Simulation summary

formula & case & method & remark & result \\
\hline
a-In-Zn-O (cation ratio In:Zn = 2:1) & O atom (neighbours In at 2.12 Å (which has 6 O), In at 2.12 Å (3 O), In at 2.13 Å (5 O), In at 2.42 Å (6 O); 2.65 Å from the defect) at an O vacancy holding two H (charge 0; as two H on metals; the missing O was bonded to 4 In; nearest metals In at 1.7 Å, In at 2.4 Å, In at 2.4 Å, In at 2.8 Å and Zn at 3.7 Å) & DFT-r2SCAN & such values missed their lab check; a learned potential made the glass; includes a lasting rearrangement of the glass & quadrupole coupling C_Q of ¹⁷O 2.97 MHz; field-gradient asymmetry η 0.52 \\
a-In-Ga-O (cation ratio In:Ga = 1:2) & O atom (bonded to 3 Ga; 3.95 Å from the defect) at interstitial H (charge -1; as H on metal; nearest metals Ga at 1.6 Å, In at 2.5 Å, Ga at 2.7 Å, Ga at 2.8 Å and In at 3.5 Å) & DFT-r2SCAN & such values missed their lab check; a learned potential made the glass; usually not the lowest form at this charge; includes a lasting rearrangement of the glass & quadrupole coupling C_Q of ¹⁷O 4.16 MHz; field-gradient asymmetry η 0.78 \\
amorphous InGaZnO4 of low density (4.75 g/cm³) & O atom (bonded to 2 In and 2 Zn; to 2 In and 1 Zn without the defect; 3.04 Å from the defect) at two interstitial H from a split H2 (charge 0; as one H on metal and a hydroxyl; the metals nearest to either H are Zn at 1.6 Å, Ga at 2.5 Å, Zn at 2.5 Å, Ga at 3.2 Å and In at 3.7 Å) & HSE06 on r²SCAN geometries & such values missed their lab check; a learned potential made the glass; the sign means little, as η is near 1 & quadrupole coupling C_Q of ¹⁷O -2.54 MHz \\
amorphous Ga-Zn oxide (Ga:Zn = 5:1) & O atom (bonded to 2 Ga and 1 Zn; 2.78 Å from the defect) at an O vacancy (charge +2; the missing O was bonded to 2 Ga and 1 Zn; nearest metals Zn at 2.1 Å, Ga at 2.4 Å, Ga at 2.6 Å, Ga at 2.9 Å and Ga at 3.2 Å) & LAK on r²SCAN geometries & such values missed their lab check; a learned potential made the glass & quadrupole coupling C_Q of ¹⁷O 6.26 MHz \\
a-In-Ga-O (cation ratio In:Ga = 2:1) & O atom (bonded to 4 In; 3.64 Å from the defect) at interstitial H (charge -1; as H on metal; nearest metals In at 1.9 Å, In at 2.0 Å, In at 2.3 Å, Ga at 3.2 Å and In at 3.3 Å) & DFT-r2SCAN & such values missed their lab check; a learned potential made the glass; usually not the lowest form at this charge & quadrupole coupling C_Q of ¹⁷O -1.70 MHz; field-gradient asymmetry η 0.44 \\
amorphous 1:4:1 indium-gallium-zinc oxide & O atom (bonded to 2 Ga and 1 Zn; to 3 Ga and 1 Zn without the defect; 2.68 Å from the defect) at an O vacancy (charge 0; the missing O was bonded to 1 In, 1 Ga and 1 Zn; nearest metals In at 2.3 Å, Zn at 2.3 Å, Ga at 2.6 Å, Ga at 2.6 Å and Zn at 3.2 Å) & LAK on r²SCAN geometries & such values missed their lab check; a learned potential made the glass; it may ionize in a larger cell; includes a lasting rearrangement of the glass & quadrupole coupling C_Q of ¹⁷O 4.89 MHz \\
a-In-Ga-O (cation ratio In:Ga = 1:5) & O atom (bonded to 3 Ga; 3.04 Å from the defect) at interstitial H (charge -1; as a hydroxyl; nearest metals Ga at 2.2 Å, In at 2.6 Å, Ga at 2.8 Å, Ga at 2.8 Å and Ga at 3.1 Å) & DFT-r2SCAN & such values missed their lab check; a learned potential made the glass; metals trap two of the electrons, and in HSE06 such forms are almost never as stable as charge +1; includes a lasting rearrangement of the glass & quadrupole coupling C_Q of ¹⁷O 4.66 MHz; field-gradient asymmetry η 0.57 \\
amorphous form of Ga2O3 & O atom (bonded to 3 Ga; 2.69 Å from the defect) at an O vacancy holding one H (charge +1; as H on metal; the missing O was bonded to 3 Ga; nearest metals Ga at 1.6 Å, Ga at 2.8 Å, Ga at 3.0 Å, Ga at 3.1 Å and Ga at 3.3 Å) & DFT-r2SCAN & such values missed their lab check; a learned potential made the glass & quadrupole coupling C_Q of ¹⁷O 5.67 MHz; field-gradient asymmetry η 0.28 \\
amorphous In-Zn oxide (In:Zn = 1:1) & O atom (bonded to 4 In; 3.27 Å from the defect) at an O vacancy (charge +2; the missing O was bonded to 3 In and 1 Zn; nearest metals In at 2.0 Å, Zn at 2.2 Å, In at 2.4 Å, In at 2.5 Å and In at 3.5 Å) & HSE06 on r²SCAN geometries & such values missed their lab check; a learned potential made the glass & quadrupole coupling C_Q of ¹⁷O -2.71 MHz \\
a-Ga-Zn-O (cation ratio Ga:Zn = 1:2) & O atom (bonded to 2 Ga and 1 Zn; 3.41 Å from the defect) at an O vacancy (charge +2; the missing O was bonded to 1 Ga and 2 Zn; nearest metals Zn at 1.9 Å, Ga at 2.2 Å, Zn at 2.6 Å, Ga at 3.2 Å and Ga at 3.9 Å) & HSE06 on r²SCAN geometries & such values missed their lab check; a learned potential made the glass; includes a lasting rearrangement of the glass & quadrupole coupling C_Q of ¹⁷O 5.04 MHz \\
amorphous 2:3:1 indium-gallium-zinc oxide & O atom (bonded to 1 In, 2 Ga and 1 Zn; 2.51 Å from the defect) at an O vacancy (charge +2; the missing O was bonded to 2 In, 1 Ga and 1 Zn; nearest metals In at 2.3 Å, Zn at 2.3 Å, In at 2.9 Å, Ga at 2.9 Å and Ga at 3.4 Å) & HSE06 on r²SCAN geometries & such values missed their lab check; a learned potential made the glass & quadrupole coupling C_Q of ¹⁷O 2.17 MHz \\
amorphous 3:1:1 indium-gallium-zinc oxide & O atom (bonded to 2 In and 1 Zn at 1.91 to 2.12 Å), pristine, quenched model 6 & HSE06 on r²SCAN geometries & such values missed their lab check; a learned potential made the glass & quadrupole coupling C_Q of ¹⁷O 4.52 MHz \\
amorphous 3:2:1 indium-gallium-zinc oxide & O atom (bonded to 4 In at 2.18 to 2.23 Å), pristine, quenched model 8 & HSE06 on r²SCAN geometries & such values missed their lab check; a learned potential made the glass & quadrupole coupling C_Q of ¹⁷O -2.07 MHz \\
amorphous Ga-Zn oxide (Ga:Zn = 1:5) & O atom (bonded to 1 Ga and 3 Zn at 1.85 to 2.24 Å), defect-free, quenched sample 3 & HSE06 on r²SCAN geometries & such values missed their lab check; a learned potential made the glass & quadrupole coupling C_Q of ¹⁷O 3.57 MHz \\
amorphous 1:1:2 indium-gallium-zinc oxide & O atom (bonded to 2 Ga and 1 Zn; 3.30 Å from the defect) at interstitial H (charge -1; as a hydroxyl; nearest metals Ga at 2.3 Å, Zn at 2.5 Å, Ga at 2.5 Å, Ga at 2.8 Å and Zn at 3.0 Å) & LAK on r²SCAN geometries & such values missed their lab check; a learned potential made the glass; metals trap two of the electrons, and in HSE06 such forms are almost never as stable as charge +1; includes a lasting rearrangement of the glass & quadrupole coupling C_Q of ¹⁷O 4.76 MHz \\
amorphous 3:1:2 indium-gallium-zinc oxide & O atom (bonded to 1 In, 1 Ga and 2 Zn; 3.04 Å from the defect) at interstitial H (charge -1; as H on metal; nearest metals Zn at 1.7 Å, In at 1.8 Å, In at 2.8 Å, In at 2.8 Å and Ga at 3.4 Å) & DFT-r2SCAN & such values missed their lab check; a learned potential made the glass; usually not the lowest form at this charge & quadrupole coupling C_Q of ¹⁷O -2.08 MHz; field-gradient asymmetry η 0.85 \\
amorphous In-Zn oxide (In:Zn = 1:3) & O atom (bonded to 4 Zn; 2.69 Å from the defect) at interstitial H (charge +1; as a hydroxyl; nearest metals Zn at 2.3 Å, Zn at 2.5 Å, Zn at 2.5 Å, Zn at 2.5 Å and In at 2.6 Å) & LAK on r²SCAN geometries & such values missed their lab check; a learned potential made the glass & quadrupole coupling C_Q of ¹⁷O -2.24 MHz \\
amorphous Ga-Zn oxide (Ga:Zn = 2:1) & O atom (bonded to 2 Ga and 1 Zn; 2.77 Å from the defect) at an O vacancy holding two H (charge +2; as one H on metal and a hydroxyl; the missing O was bonded to 2 Ga and 2 Zn; nearest metals Ga at 1.9 Å, Zn at 1.9 Å, Ga at 2.4 Å, Zn at 2.5 Å and Zn at 3.3 Å) & LAK on r²SCAN geometries & such values missed their lab check; a learned potential made the glass & quadrupole coupling C_Q of ¹⁷O 5.14 MHz \\
amorphous 1:3:2 indium-gallium-zinc oxide & O atom (bonded to 1 Ga and 2 Zn; 3.27 Å from the defect) at an O vacancy with one H 2.1 Å away (charge -1; as H on metal; the missing O was bonded to 1 In, 1 Ga and 1 Zn; the metals nearest to the vacant site are Zn at 1.5 Å, Ga at 1.6 Å, In at 2.4 Å, Ga at 3.1 Å and Zn at 3.3 Å) & HSE06 on r²SCAN geometries & such values missed their lab check; a learned potential made the glass; the structure isn't a minimum in HSE06; metals trap two of the electrons, and in HSE06 such forms are almost never as stable as charge +1; the sign means little, as η is near 1 & quadrupole coupling C_Q of ¹⁷O -3.70 MHz \\
a-In-Zn-O (cation ratio In:Zn = 1:2) & O atom (bonded to 2 In and 2 Zn; 3.33 Å from the defect) at an O vacancy holding one H (charge -1; as H on metal; the missing O was bonded to 5 Zn; nearest metals Zn at 1.8 Å, Zn at 1.9 Å, Zn at 2.1 Å, Zn at 2.2 Å and Zn at 2.3 Å) & LAK on r²SCAN geometries & such values missed their lab check; a learned potential made the glass; it may ionize in a larger cell; metals trap two of the electrons, and in HSE06 such forms are almost never as stable as charge +1 & quadrupole coupling C_Q of ¹⁷O 1.01 MHz \\
amorphous 2:1:3 indium-gallium-zinc oxide & O atom (bonded to 2 In and 2 Zn; 3.66 Å from the defect) at an O vacancy (charge +2; the missing O was bonded to 3 In and 1 Ga; nearest metals In at 2.2 Å, In at 2.3 Å, In at 2.5 Å, Ga at 2.6 Å and Ga at 3.1 Å) & HSE06 on r²SCAN geometries & such values missed their lab check; a learned potential made the glass; the sign means little, as η is near 1 & quadrupole coupling C_Q of ¹⁷O 3.11 MHz \\
amorphous In-Ga-Zn oxide (In:Ga:Zn = 1:1:4) & O atom (bonded to 1 In and 3 Zn; 2.47 Å from the defect) at interstitial H (charge +1; as a hydroxyl; nearest metals Zn at 2.4 Å, Zn at 2.4 Å, Zn at 2.5 Å, Zn at 2.7 Å and In at 2.7 Å) & HSE06 on r²SCAN geometries & such values missed their lab check; a learned potential made the glass & quadrupole coupling C_Q of ¹⁷O 4.12 MHz \\
a-Ga-Zn-O (cation ratio Ga:Zn = 1:1) & O atom (bonded to 1 Ga and 2 Zn; 3.42 Å from the defect) at an O vacancy holding two H (charge +2; as one H on metal and a hydroxyl; the missing O was bonded to 2 Ga and 1 Zn; nearest metals Zn at 1.7 Å, Ga at 1.8 Å, Ga at 3.0 Å, Ga at 3.1 Å and Ga at 3.6 Å) & LAK on r²SCAN geometries & such values missed their lab check; a learned potential made the glass; includes a lasting rearrangement of the glass & quadrupole coupling C_Q of ¹⁷O 4.11 MHz \\
amorphous form of In2O3 & O atom (bonded to 4 In at 2.12 to 2.24 Å), pristine, quenched model 6 & DFT-r2SCAN & such values missed their lab check; a learned potential made the glass; the sign means little, as η is near 1 & quadrupole coupling C_Q of ¹⁷O 2.36 MHz; field-gradient asymmetry η 0.93 \\
amorphous 10:1:1 indium-gallium-zinc oxide & O atom (bonded to 4 In; 3.24 Å from the defect) at an O vacancy (charge 0; the missing O was bonded to 4 In; nearest metals In at 1.7 Å, In at 2.0 Å, In at 2.5 Å, In at 2.9 Å and Zn at 3.7 Å) & DFT-r2SCAN & such values missed their lab check; a learned potential made the glass & quadrupole coupling C_Q of ¹⁷O 2.34 MHz; field-gradient asymmetry η 0.27 \\
amorphous 1:3:6 indium-gallium-zinc oxide & O atom (bonded to 2 Ga and 1 Zn; 2.81 Å from the defect) at an O vacancy holding two H (charge 0; as two H on metals; the missing O was bonded to 2 Ga and 1 Zn; nearest metals Ga at 1.8 Å, Ga at 1.9 Å, Zn at 2.5 Å, Ga at 2.6 Å and Zn at 3.2 Å) & DFT-r2SCAN & such values missed their lab check; a learned potential made the glass & quadrupole coupling C_Q of ¹⁷O 4.98 MHz; field-gradient asymmetry η 0.59 \\
amorphous 2:1:1 indium-gallium-zinc oxide & O atom (bonded to 1 In, 1 Ga and 2 Zn; 2.74 Å from the defect) at an O vacancy with one H 2.2 Å away (charge -1; as H on metal; the missing O was bonded to 1 In and 2 Ga; the metals nearest to the vacant site are Ga at 1.0 Å, Ga at 1.8 Å, In at 2.7 Å, In at 3.0 Å and Zn at 3.4 Å) & LAK on r²SCAN geometries & such values missed their lab check; a learned potential made the glass; metals trap two of the electrons, and in HSE06 such forms are almost never as stable as charge +1 & quadrupole coupling C_Q of ¹⁷O 2.93 MHz \\
amorphous 2:1:2 indium-gallium-zinc oxide & O atom (of a hydroxyl; neighbours Zn at 2.07 Å (which has 3 O), In at 2.24 Å (6 O), Zn at 2.25 Å (5 O); H at 0.966 Å; 0.97 Å from the defect) at interstitial H (charge -1; as a hydroxyl; nearest metals Zn at 2.6 Å, Zn at 2.7 Å, In at 2.7 Å, Ga at 3.0 Å and Zn at 3.2 Å) & DFT-r2SCAN & such values missed their lab check; a learned potential made the glass; it may ionize in a larger cell; metals trap two of the electrons, and in HSE06 such forms are almost never as stable as charge +1; includes a lasting rearrangement of the glass & quadrupole coupling C_Q of ¹⁷O -6.96 MHz; field-gradient asymmetry η 0.64 \\
amorphous 4:2:3 indium-gallium-zinc oxide & O atom (bonded to 1 Ga and 3 Zn; 2.71 Å from the defect) at an O vacancy holding one H (charge -1; as H on metal; the missing O was bonded to 2 In and 2 Zn; nearest metals In at 1.7 Å, In at 2.1 Å, Zn at 2.3 Å, Zn at 2.3 Å and In at 3.2 Å) & HSE06 on r²SCAN geometries & such values missed their lab check; a learned potential made the glass; metals trap two of the electrons, and in HSE06 such forms are almost never as stable as charge +1 & quadrupole coupling C_Q of ¹⁷O -1.66 MHz \\
amorphous 5:1:6 indium-gallium-zinc oxide & O atom (bonded to 1 In and 3 Zn; to 2 In and 2 Zn without the defect; 2.75 Å from the defect) at interstitial H (charge -1; as a hydroxyl; nearest metals Zn at 2.2 Å, Zn at 2.4 Å, In at 2.5 Å, Zn at 2.7 Å and In at 2.7 Å) & LAK on r²SCAN geometries & such values missed their lab check; a learned potential made the glass; it may ionize in a larger cell; metals trap two of the electrons, and in HSE06 such forms are almost never as stable as charge +1 & quadrupole coupling C_Q of ¹⁷O 1.86 MHz \\
amorphous 4:1:1 indium-gallium-zinc oxide & O atom (bonded to 4 In; 3.61 Å from the defect) at interstitial H (charge -1; as a hydroxyl; nearest metals In at 2.5 Å, In at 2.7 Å, In at 2.8 Å, In at 3.2 Å and In at 3.3 Å) & DFT-r2SCAN & such values missed their lab check; a learned potential made the glass; metals trap two of the electrons, and in HSE06 such forms are almost never as stable as charge +1; includes a lasting rearrangement of the glass; the sign means little, as η is near 1 & quadrupole coupling C_Q of ¹⁷O -2.39 MHz; field-gradient asymmetry η 0.90 \\
amorphous In-Zn oxide (In:Zn = 1:5) & O atom (bonded to 1 In and 3 Zn; 2.75 Å from the defect) (the higher in coupling of 2 such) at an O vacancy holding two H (charge 0; as two H on metals; the missing O was bonded to 4 Zn; nearest metals Zn at 1.9 Å, Zn at 1.9 Å, Zn at 2.3 Å, Zn at 2.4 Å and Zn at 3.1 Å) & DFT-r2SCAN & such values missed their lab check; a learned potential made the glass & quadrupole coupling C_Q of ¹⁷O 2.38 MHz; field-gradient asymmetry η 0.56 \\